Calculated properties

HSE03 predicts that a (101) slab of PdRh4Ta5 (space group P4/mmm) (11.2 Å thick film) has a density of states within about 0.2 eV of the Fermi energy of 0.679 states/eV per atom. rev-vdW-DF2 predicts that a (101) slab of HfRu3Sc2 (space group P4/mmm) (6.0 Å thick film) has a density of states within about 0.2 eV of the Fermi energy of 0.634 states/eV per atom. WC predicts that a (100) slab of CuIn3La (space group I4mm) (4.5 Å thick film) (remark: doubtful) has a density of states within about 0.2 eV of the Fermi energy of 0.654 states/eV per atom. r²SCAN gives a (100) slab of CuPt2Zn (space group I4/mmm) (4.0 Å thick film) a density of states within about 0.2 eV of the Fermi energy of 0.596 states/eV per atom. HSE gives a (10-10) slab of RuTi5 (space group P63/mmc) (14.1 Å thick film) a density of states within about 0.2 eV of the Fermi energy of 0.944 states/eV per atom. HSE gives a (110) slab of AgInIrMg (space group F-43m) (6.8 Å thick film) (remark: doubtful) a density of states within about 0.2 eV of the Fermi energy of 0.394 states/eV per atom. r2SCAN+rVV10+SOC predicts that the (100) surface of Ca2Pd3 (space group P4/mbm) (7.0 Å film) has a density of states within about 0.2 eV of the Fermi energy of 0.360 states/eV per atom. GGA-PBEsol predicts that a (100) slab of BCPdY (space group P4/nmm) (5.6 Å thick film) has a density of states within about 0.2 eV of the Fermi energy of 0.365 states/eV per atom. HSE gives a (100) slab of CoLa4Te2 (space group I4/mmm) (7.3 Å thick film) a density of states within about 0.2 eV of the Fermi energy of 0.562 states/eV per atom. vdW-DF-C09 predicts that a (100) slab of Ru5V3 (space group Pbam) (7.8 Å thick film) has a density of states within about 0.2 eV of the Fermi energy of 0.911 states/eV per atom. r2SCAN+SOC gives a (110) slab of TiW3 (space group Fm-3m) (8.9 Å thick film) a density of states within about 0.2 eV of the Fermi energy of 0.877 states/eV per atom. GGA-PBEsol predicts that a (11-20) slab of Co4Ni3Pt (space group R3m) (5.1 Å thick film) has a density of states within about 0.2 eV of the Fermi energy of 1.346 states/eV per atom, a spin polarization ratio near the Fermi energy of -72.97 % and a maximum local spin moment of 1.951 Bohr magnetons. GGA-PBEsol predicts that the (100) surface of HfMoN2 (space group Pnma) (8.1 Å film) has a density of states within about 0.2 eV of the Fermi energy of 0.347 states/eV per atom. r2SCAN+D3(BJ) predicts that the (010) surface of BaMgAl2Si (space group Imm2) (9.2 Å film) (remark: doubtful) has a density of states within about 0.2 eV of the Fermi energy of 0.569 states/eV per atom. r²SCAN gives a (110) slab of AlMgNiRu (space group F-43m) (4.2 Å thick film) a density of states within about 0.2 eV of the Fermi energy of 1.214 states/eV per atom. rev-vdW-DF2 predicts that the (100) surface of Co3Ni (space group Pmmn) (7.9 Å film) has a density of states within about 0.2 eV of the Fermi energy of 0.980 states/eV per atom, a spin polarization ratio near the Fermi energy of -64.55 % and a maximum local spin moment of 1.710 Bohr magnetons. PBEsol+SOC gives a (100) slab of FeGeRh2 (space group I4/mmm) (4.0 Å thick film) a density of states within about 0.2 eV of the Fermi energy of 1.077 states/eV per atom, a maximum local spin moment of 3.157 Bohr magnetons and a maximum absolute local orbital moment of 0.088 Bohr magnetons. r²SCAN predicts that AuInZr (space group P63mc) has a density of states within about 0.2 eV of the Fermi energy of 0.272 states/eV per atom. GGA-PBEsol gives MgPd4Sn2Sr (space group R-3m) a density of states within about 0.2 eV of the Fermi energy of 0.446 states/eV per atom, a modulus of rigidity (Hill average) of 32.29 GPa, a Hill Young's modulus EH of 85.24 GPa, an elastic modulus C11 of 166.2 GPa, an elastic modulus C12 of 86.37 GPa and an elastic modulus C13 of 50.35 GPa. DFT-LDA predicts that Cu4Pd5V (space group P4/mmm) has a density of states within about 0.2 eV of the Fermi energy of 0.554 states/eV per atom, a spin polarization ratio near the Fermi energy of 22.50 % and a maximum local spin moment of 1.210 Bohr magnetons. HSE gives the (001) surface of VPtB (space group Cmcm) (10.2 Å film) a density of states within about 0.2 eV of the Fermi energy of 0.423 states/eV per atom. GAM predicts that a (110) slab of HfMg3Ni4 (space group P4/mmm) (8.7 Å thick film) has a density of states within about 0.2 eV of the Fermi energy of 0.602 states/eV per atom. GGA-PBEsol gives CoPt4 (space group I4/m) a density of states within about 0.2 eV of the Fermi energy of 1.344 states/eV per atom, a spin polarization ratio near the Fermi energy of -17.96 %, a modulus of rigidity (Hill average) of 96.35 GPa, a Hill Young's modulus EH of 258.3 GPa, an elastic modulus C11 of 378.9 GPa and an elastic modulus C12 of 200.9 GPa. r²SCAN predicts that a (110)-oriented film of AlCo2Si (thickness: approx. 8 Å, indexing: ordered cell, substitution: In for outermost Al) has a density of states within about 0.2 eV of the Fermi energy of 0.370 states/eV per atom and a maximum local spin moment of 0.751 Bohr magnetons. GGA-PBEsol predicts that a (110)-oriented film of PtSi (film thickness ~8 Å) has a density of states within about 0.2 eV of the Fermi energy of 0.368 states/eV per atom. GGA-PBEsol gives a (010) slab of As4NiPdSr2 (space group Amm2) (11.1 Å thick film) a density of states within about 0.2 eV of the Fermi energy of 0.549 states/eV per atom. optPBE-vdW predicts that a (10-11) slab of Mo2Nb3W2 (space group R-3m) (7.7 Å thick film) has a density of states within about 0.2 eV of the Fermi energy of 0.898 states/eV per atom. r2SCAN+D3(BJ) predicts that an isolated sheet of PtSe3TeV (space group Pm) (2L) has a density of states within about 0.2 eV of the Fermi energy of 0.109 states/eV per atom, a spin polarization ratio near the Fermi energy of 17.15 % and a maximum local spin moment of 1.306 Bohr magnetons. r²SCAN gives a (100) slab of Al8Nb3 (space group C2/m) (9.2 Å thick film) a density of states within about 0.2 eV of the Fermi energy of 0.408 states/eV per atom. r²SCAN gives Ca4Ag2ZnGa (space group R-3m) a density of states within about 0.2 eV of the Fermi energy of 0.513 states/eV per atom. HSE gives the (10-10) surface of Sc2Au4ZnGa (space group R-3m) (4.0 Å film) a density of states within about 0.2 eV of the Fermi energy of 0.432 states/eV per atom. GGA-PBEsol gives a (001) slab of MoV10 (space group C2/m) (16.8 Å thick film) a density of states within about 0.2 eV of the Fermi energy of 1.522 states/eV per atom.